| Compound | Space group | System | Method | Magnetic moment [μB per atom] |
|---|---|---|---|---|
| V₃MoSe₆Te₂ | Pm, #6 | at the lattice parameters of W₃MoSe₆Te₂ | rev-vdW-DF2 | 0.15 |
| VS₂ | - | isolated sheet, at the lattice parameters of NbS₂ | DFT (LDA) | 0.25 |
| Fe6PdNi | P4/mmm | -1.5% biaxial strain in the (001) plane | optB88-vdW | 2.07 |
| LiCrO2 | C2/m | - | DFT (LDA) | 0.00 |
| CoTi | Pm-3m, #221 | - | DFT-PBEsol | 0.32 |
| ordered FeSn₀.₅Si₀.₅ | P-6m2, #187 | - | DFT-PBEsol | 0.66 |
| Li₂CrMn₂O₇ | P-1, #2 | - | DFT-r2SCAN | 0.67 |
| MgCuFeF₆ | P321, #150 | - | PBE+U | 0.56 |
| ZnMn₂O₄ | Fddd, #70 | - | PBE+U | 0.00 |
| Sr₂MnAl₃O₈ | P2₁, #4 | - | PBE+U | 0.29 |
| Ba₂FeO₃ | C2/c, #15 | - | DFT-r2SCAN | 0.00 |
| CsCuMnF₆ | C2/c, #15 | - | DFT-r2SCAN | 0.00 |
| KCoF₃ | P4/mmm, #123 | - | MS2 | 0.00 |
| Mo₁₀RuFe₄ | Amm2, #38 | - | DFT-PBE | 0.17 |
| Co₂Cu | I4/mcm, #140 | - | SCAN | 1.24 |
| VReSe4 | P-6m2 | on the lattice of MoReSe4 | DFT (LDA) | 0.00 |
| HgV₂P₄O₁₄ | P-1, #2 | under biaxial strain of -3% in the (010) plane, other dimensions fixed | DFT-r2SCAN | 0.19 |
| Tl₃V₅O₁₄ | P31m, #157 | - | PBE+U | 0.00 |
| MnBiSbTe₄ | - | isolated sheet | DFT-HSE06 | 0.71 |
| Co₃Ag₃Sn₂ | Pmm2, #25 | - | DFT-PBE | 0.56 |
| FeCoB₂ | I-4m2, #119 | +1% [100] uniaxial strain, lateral dimensions fixed | DFT-PBEsol | 0.38 |
| PbVO₂Se | P4/mmm, #123 | - | DFT (LDA) | 0.20 |
| TiVO₄ | Cmmm, #65 | under biaxial strain of +1.5% in the (100) plane, other dimensions fixed | DFT-PBE | 0.17 |
| CdMnCl₄ | - | isolated sheet, +2% in-plane uniaxial strain perpendicular to the shortest lattice vector, other dimensions fixed | DFT-HSE06 | 0.83 |